We ran DFT-PBE on the (10-10) surface of delafossite PdCoO2 (space group R-3m) (5.0 Å film) and found that its mean distance to the nearest neighbour is 1.873 Å, its distance between the film's outermost nuclei is 5.360 Å and its shortest distance between two atoms is 1.783 Å. We ran DFT-PBEsol on a (110) film of HfNiSi (about 10 Å thick (on the ordered crystal's own axes), with Pd for the outermost Hf) and found that its mean distance to the nearest neighbour is 2.376 Å, its height between the outermost atoms is 8.718 Å and its distance from a replaced site to the nearest atom of the rest of the film is 2.388 Å. When the (010) surface of CaAg (space group Cmcm) (5.7 Å film) is calculated with DFT-PBE, the mean distance to the nearest neighbour is 3.008 Å, the distance between the film's outermost nuclei is 3.079 Å and the shortest distance between two atoms is 2.863 Å. We ran DFT-PBEsol on the (010) surface of M'-LuTaO4 (space group P2/c) (16.2 Å film) and found that its mean distance to the nearest neighbour is 1.959 Å, its distance between the film's outermost nuclei is 15.36 Å and its shortest distance between two atoms is 1.847 Å. When the (100) surface of SnHfSr2O6 (space group I4/m) (film thickness 11.5 Å) is calculated with DFT-PBE, the mean distance to the nearest neighbour is 2.136 Å, the distance between the film's outermost nuclei is 10.80 Å and the shortest distance between two atoms is 1.937 Å. We ran DFT-PBE on the (11-20) surface of ordered Ga0.5Al0.5As0.5Sb0.5 (space group P3m1) (film thickness 10.6 Å) and found that its mean distance to the nearest neighbour is 2.538 Å, its distance between the film's outermost nuclei is 9.326 Å and its shortest distance between two atoms is 2.419 Å. We ran DFT (r2SCAN) on the (11-20) surface of Ba2N (space group R-3m) (film thickness 7.9 Å) and found that its mean distance to the nearest neighbour is 2.511 Å, its distance between the film's outermost nuclei is 6.439 Å and its shortest distance between two atoms is 2.500 Å. We ran DFT (r2SCAN) on the (0001) surface of Sc2O3 (space group R-3c) (film thickness 9.6 Å) and found that its mean distance to the nearest neighbour is 2.031 Å, its distance between the film's outermost nuclei is 7.073 Å and its shortest distance between two atoms is 1.950 Å. We ran DFT (LDA) on a (100) film of FeCoNi (about 12 Å thick ({0001} on the underlying hexagonal axes), with Mn for the outermost Co) (remark: doubtful) and found that its mean distance to the nearest neighbour is 2.353 Å, its height between the outermost atoms is 9.872 Å and its distance from a replaced site to the nearest atom of the rest of the film is 2.302 Å. We ran DFT-PBEsol on the (110) surface of NiCoB2 (space group Amm2) (film thickness 4.1 Å) and found that its mean distance to the nearest neighbour is 1.886 Å, its distance between the film's outermost nuclei is 2.931 Å and its shortest distance between two atoms is 1.768 Å. We ran DFT-PBE on the (010) surface of Al2Mg (space group Cmmm) (film thickness 12.6 Å) and found that its mean distance to the nearest neighbour is 2.894 Å, its distance between the film's outermost nuclei is 10.87 Å and its shortest distance between two atoms is 2.828 Å. When the (001) surface of stishovite (SiO2) (space group P42/mnm) (film thickness 5.4 Å) is calculated with DFT-PBE, the mean distance to the nearest neighbour is 1.682 Å and the shortest distance between two atoms is 1.682 Å. When a sheet of Sb2Se3 (space group Pnma) (1 layer) is calculated with PBE+D3(BJ), the mean distance to the nearest neighbour is 2.716 Å, the height between the outermost atoms is 6.250 Å, the lattice constant a is 3.991 Å and the lattice constant b is 9.717 Å. When the (100) surface of CrB-type NiB (film thickness 4.3 Å) is calculated with DFT-PBEsol, the mean distance to the nearest neighbour is 1.912 Å, the distance between the film's outermost nuclei is 2.859 Å and the shortest distance between two atoms is 1.732 Å. We ran DFT-PBEsol on the (110) surface of rock-salt InN (film thickness 6.6 Å) and found that its mean distance to the nearest neighbour is 2.213 Å, its distance between the film's outermost nuclei is 4.821 Å and its shortest distance between two atoms is 2.182 Å. When the (001) surface of monoclinic Ag2Te (film thickness 11.4 Å) is calculated with DFT-PBEsol, the mean distance to the nearest neighbour is 2.753 Å, the distance between the film's outermost nuclei is 9.266 Å and the shortest distance between two atoms is 2.697 Å. We ran DFT-PBE on the (11-20) surface of TiSiC2 (space group P63mc) (film thickness 8.0 Å) and found that its mean distance to the nearest neighbour is 1.892 Å, its distance between the film's outermost nuclei is 6.599 Å and its shortest distance between two atoms is 1.792 Å. When a 2D sheet of ordered GaTe0.5Se0.5 (space group P-3m1) (1L nanosheet) is calculated with PBE+D3(BJ), the mean distance to the nearest neighbour is 2.514 Å, the height between the outermost atoms is 4.907 Å and the lattice constant a is 3.932 Å. When the (001) surface of Ir2Co (space group C2/c) (film thickness 6.5 Å) is calculated with DFT-PBEsol, the mean distance to the nearest neighbour is 2.569 Å, the distance between the film's outermost nuclei is 4.258 Å and the shortest distance between two atoms is 2.556 Å. We ran DFT-PBE on the (110) surface of beta-Y2Si2O7 (space group C2/m) (film thickness 10.8 Å) and found that its mean distance to the nearest neighbour is 1.749 Å, its distance between the film's outermost nuclei is 9.704 Å and its shortest distance between two atoms is 1.629 Å. We ran PBE+D3(BJ) on a sheet of Au2WS4 (space group P-42m) (2 layers) and found that its mean distance to the nearest neighbour is 2.327 Å, its height between the outermost atoms is 8.013 Å and its mean spacing of the layers is 5.171 Å. We ran PBE+D3(BJ) on a 2D sheet of 4H-SnS2 (4 layers thick) and found that its mean distance to the nearest neighbour is 2.580 Å, its height between the outermost atoms is 20.50 Å and its mean spacing of the layers is 5.846 Å. We ran PBE+D3(BJ) on a 2D sheet of GeP (space group C2/m) (1L nanosheet) and found that its mean distance to the nearest neighbour is 2.355 Å, its height between the outermost atoms is 4.978 Å, its lattice constant a is 3.628 Å and its lattice constant b is 21.20 Å. When the (11-20) surface of Ge2SiC (space group R3m) (film thickness 5.3 Å) is calculated with DFT (LDA), the mean distance to the nearest neighbour is 1.999 Å, the distance between the film's outermost nuclei is 4.532 Å and the shortest distance between two atoms is 1.518 Å. When the (100) surface of Ni2HfSi2 (space group I4/mmm) (film thickness 5.6 Å) is calculated with DFT-PBEsol, the mean distance to the nearest neighbour is 2.323 Å, the distance between the film's outermost nuclei is 4.159 Å and the shortest distance between two atoms is 2.175 Å. We ran DFT-PBE on the (100) surface of B2Te5 (space group I4/m) (film thickness 4.0 Å) and found that its mean distance to the nearest neighbour is 2.386 Å, its distance between the film's outermost nuclei is 2.381 Å and its shortest distance between two atoms is 2.264 Å. When a film with its surfaces parallel to the (100) planes of AgAu5 (approx. thickness: 14 Å, orientation: {111} (parent cubic basis), substitution: Pt for outermost Au) is calculated with DFT-PBE, the mean distance to the nearest neighbour is 2.862 Å, the height between the outermost atoms is 11.71 Å and the distance from a replaced site to the nearest atom of the rest of the film is 2.837 Å. When a 2D sheet of Pt2SnSe6 (space group C2/m) (2 layers thick) is calculated with PBE+D3(BJ), the mean distance to the nearest neighbour is 2.540 Å, the height between the outermost atoms is 8.406 Å and the mean spacing of the layers is 5.377 Å. We ran PBE+D3(BJ) on a sheet of Sn3GeSe8 (space group P-3m1) (2 layers) and found that its mean distance to the nearest neighbour is 2.650 Å, its height between the outermost atoms is 9.176 Å and its mean spacing of the layers is 5.962 Å. When the (010) surface of ordered Hf0.5Ti0.5Ge (space group Amm2) (film thickness 3.8 Å) is calculated with DFT-PBEsol, the mean distance to the nearest neighbour is 2.664 Å, the distance between the film's outermost nuclei is 2.241 Å and the shortest distance between two atoms is 2.624 Å. We ran DFT (r2SCAN) on the (110) surface of Si2CGe (space group I-42d) (film thickness 8.8 Å) and found that its mean distance to the nearest neighbour is 1.992 Å, its distance between the film's outermost nuclei is 7.946 Å and its shortest distance between two atoms is 1.793 Å. When the (110) surface of YScInN3 (space group I4mm) (4.7 Å film) is calculated with DFT-PBE, the mean distance to the nearest neighbour is 2.223 Å, the distance between the film's outermost nuclei is 2.438 Å and the shortest distance between two atoms is 2.095 Å.